Within transition-state theory on optB88-vdW//r²SCAN+rVV10, the reaction O-H* + AlH3(NMe3) → O-AlH2(NMe3)* + H2 (AlH3(NMe3) = trihydrido(trimethylamine)aluminium) on amorphous SiO₂ with 4.1×10¹⁴ OH/cm² (cell footprint 1.45 nm², gas pressure set to 10 Pa) (remark: not checked against measurements; one patch of a glass that a learned potential made; the slab has a lower form) is found to have an Arrhenius-form activation energy for release of the gaseous product from the surface at 250 °C of 0.01 eV and a base-10 logarithm of the product desorption rate constant in s⁻¹ at 250 °C of 12.4.

Within transition-state theory on HSE06-D3(BJ)//r²SCAN+rVV10, the reaction N-H* + MoO2Cl2 → N-MoO2Cl* + HCl on aminated (001) facet of monoclinic HfO₂ with bridge sites occupied by NH₂ at 3.8 groups/nm² and OH at 3.8 groups/nm² (cell footprint 1.06 nm², gas pressure set to 10 Pa) (remark: not checked against measurements; the slab has a lower form) is found to have an Arrhenius-form activation energy for release of the gaseous product from the surface at 250 °C of 0.53 eV and a base-10 logarithm of the product desorption rate constant in s⁻¹ at 250 °C of 10.5.

The reaction N-H* + Ru(EtCp)2 → N-Ru(EtCp)* + EtCpH (Ru(EtCp)2 = bis(ethylcyclopentadienyl)ruthenium) at a full inhibitor layer of phenol (bound by phenol → C6H5O* + H*; 1.7 per nm²), less one molecule per cell, on a-Si₃N₄ with 4.3 NH₂/nm² and 4.3 NH/nm² (cell footprint 1.16 nm², gas pressure set to 10 Pa) was studied in transition-state theory on rev-vdW-DF2//r²SCAN+rVV10 (remark: not checked against measurements; its edge-sharing tetrahedra may be unusually reactive; one patch of a glass that a learned potential made; the slab has a lower form; with estimated vibrations), where its Arrhenius-form activation energy for release of the gaseous product from the surface at 250 °C equals 1.25 eV and its base-10 logarithm of the product desorption rate constant in s⁻¹ at 250 °C equals 6.4.

Within transition-state theory on optB88-vdW//r²SCAN+rVV10, the reaction C5H13O3Si* + H2O → C5H14O3Si + OH* at a full inhibitor layer of trimethoxy(propyl)silane (bound by Si(nPr)(OMe)3 + H* → SiC5H13O2* + CH4O; 1.8 per nm²) on O-terminated TiN(111) with 1 ML O on the sites of the next N layer and H on 1/3 of the O atoms (cell footprint 1.62 nm², gas pressure set to 10 Pa) (remark: r2SCAN+rVV10 missed its lab check on layers' densities and losses) is found to have an Arrhenius-form activation energy for release of the gaseous product from the surface at 250 °C of 1.75 eV and a base-10 logarithm of the product desorption rate constant in s⁻¹ at 250 °C of 1.7.